DFT results

WCo$_5$PtAl in Amm2, no. 38 by PBEsol -> mean atomic volume 12 Å^3/atom
LaY3Si4 in Cm by PBEsol -> mean atomic volume 22 Å^3/atom
CuTa$_2$O$_6$ (copper(II) tantalate) in Imm2, no. 44 by PBEsol -> mean atomic volume 12 Å^3/atom
TaW$_2$Mo$_8$ in C2/m, no. 12 by MACE-MPA-0 (machine-learned potential) -> mean atomic volume 16 Å^3/atom